compound & symmetry & method & CBM effective mass [mₑ] \\
\hline
AlInS$_5$Te & P1, no. 1 & LDA & 0.81 \\